First-principles data

| Formula | System | Functional | Remark | e²qQ/h of ³⁹K [MHz] | Voronoi spin population of the atom [electrons] |
|---|---|---|---|---|---|
| α-quartz silicon dioxide | Mg–K complex (Mg_{Si}–K_{i}), charge 0, spin 1/2, about C1 symmetry, nucleus: K with 9 O at 2.43 to 3.07 Å and 1 Mg at 2.78 Å, part of the defect, 4.28 Å from the atom with the most spin | DD-PBE0 on HSE06 geometries | HSE06, which gave the structure, may spread the hole too far | -3.32 | 0.003 |